Calculated properties

compound & space group & functional & result \\
\hline
Gd$_6$CoTe$_2$ & P-62m, No. 189 & r²SCAN+rVV10 & magnetic moment 5.18 Bohr magnetons per atom \\
Ag2AuSbTe4 & P2/m & r²SCAN+rVV10 & interband ε$_2$ at 3 eV 13; interband ε$_2$ at 5 eV 4.5 \\
LiCm(CN$_2$)$_2$ & P2$_1$/m, No. 11 & r2SCAN & average volume per atom 12.0 Å^3/atom \\
WMoSe$_3$S & P-6m2, No. 187 & r²SCAN+rVV10 & average Bader charge of W 1.32 e; average Bader charge of Mo 1.05 e; average Bader charge of Se -0.54 e; average Bader charge of S -0.75 e \\
V3W4Mo & P4/mmm & r2SCAN & small-sphere absorption in water over the 400–700 nm range 11 μm²/μm³; small-sphere absorption in water over the 700–1350 nm range 4.2 μm²/μm³ \\
Hf3Mn2Fe7 & R-3m & r2SCAN & average Bader volume of Hf 14.5 Å³; average Bader volume of Mn 13.7 Å³; average Bader volume of Fe 14.1 Å³ \\
Zr$_5$FeRu$_4$ & P4/mmm, No. 123 & r2SCAN & closest Zr–Fe contact distance 2.78 Å; closest Zr–Ru contact distance 2.81 Å \\
Fe$_7$Pt & Im-3m, No. 229 & r2SCAN & unscreened Drude ħω_p 5.65 eV; lowest plasmon energy ħω_pl 13.65 eV; −ε$_1$/ε$_2$ at 633 nm 0.15; solar-weighted absorptance of an optically thick sample 37 %; visible transmittance T$_{vis}$ at a film thickness of 10 nm 23 %; average interband contribution to Im(ε) in the 800–2500 nm range 32 \\
Ti2MoMn3 & P4/mmm & r2SCAN & closest Mo–Mn contact distance 2.55 Å; closest Ti–Mn contact distance 2.58 Å \\
CaCd2ZnO4 & P2/m & r²SCAN shifted to the HSE06 gap & calculated absorption edge offset above E$_g$ 0.74 eV; optical absorption edge at 10 μm⁻¹ (direct transitions only) 3.51 eV; absorption coefficient at 589 nm from direct transitions 0.00 per μm; ideal solar cell efficiency for a 0.5 μm thick absorber with direct absorption only 8.7 % \\
SrAg$_4$As$_2$ & P4$_2$/mnm, No. 136 & HSE06 & calculated electronic band gap 0.00 eV \\
Cs$_2$NiU$_3$O$_{12}$ & R-3m, No. 166 & r²SCAN+SOC & spin splitting of the valence band 0.00 meV; valence-band spin-splitting constant 0.00 eV Å; spin splitting of the conduction band 0.00 meV; CB spin-splitting coefficient α 0.00 eV Å \\
Tl$_2$Np$_2$O$_7$ & C2/m, No. 12 & r²SCAN+U & average volume per atom 17.7 Å^3/atom \\
Ba3CoSb2O9 & P63/mmc & r²SCAN+U & average Bader charge of Ba 1.61 e; average Bader charge of Co 1.48 e; average Bader charge of Sb 2.96 e; average Bader charge of O -1.36 e \\
RbYPuCl$_6$ & P-31c, No. 163 & r²SCAN+U & rubidium 4p occupation number per atom 6.0; mean energy of the filled rubidium 4p states measured from the valence band edge -12.90 eV; yttrium 4d occupation number per atom 1.3; mean energy of the filled yttrium 4d states measured from the valence band edge -6.14 eV; plutonium 6d occupation number per atom 0.9; mean energy of the filled plutonium 6d states measured from the valence band edge -5.98 eV \\
Sr2MgPt3Al4 & P-4m2 & r2SCAN & closest Pt–Al contact distance 2.55 Å; closest Mg–Al contact distance 2.67 Å; closest Sr–Al contact distance 3.30 Å \\
C$_{13}$H$_{14}$O$_2$ & P2$_1$, No. 4 & r²SCAN+rVV10 & ΔE$_f$ -0.19 eV/atom \\
UTiF$_6$ & Immm, No. 71 & r²SCAN+U shifted to the HSE06 gap & refractive index for 589 nm light polarised parallel to the a-axis 0.10; RI at 589 nm (along b) 0.01; n$_c$(589 nm) 0.89 \\
ScTa$_3$Fe$_8$ & R3m, No. 160 & r2SCAN & site-projected magnetic moment of Sc -0.45 μB \\
Rb$_2$KInSb$_2$ & Ibam, No. 72 & r²SCAN+rVV10 shifted to the HSE06 gap & calculated absorption edge offset above E$_g$ 0.12 eV; optical absorption edge at 10 μm⁻¹ (direct transitions only) 1.81 eV; absorption coefficient at 589 nm from direct transitions 12 per μm; ideal solar cell efficiency for a 0.5 μm thick absorber with direct absorption only 29.7 % \\
YHfFe$_4$ & F-43m, No. 216 & r2SCAN & saturation magnetic polarisation J$_s$ 0.88 T; spin polarization at the Fermi level 0.0 % \\
MnCoC & P21/c & r2SCAN & site-projected magnetic moment of Mn 2.52 μB; site-projected magnetic moment of Co 0.95 μB; site-projected magnetic moment of C -0.17 μB \\
CsCrV$_2$O$_7$ & P2/c, No. 13 & r²SCAN+U & rigidity modulus 41.7 GPa; Young's modulus of elasticity 104 GPa; Poisson's ratio 0.25; density 4.52 g/cm^3; bulk modulus B 57.3 GPa; A$_U$ 2.2 \\
Pd$_2$GaAl$_4$ & R-3m, No. 166 & r2SCAN & CIE 1976 lightness 81; CIE 1976 a* coordinate 11; CIE b* 4; C* value in CIELAB color space 11 \\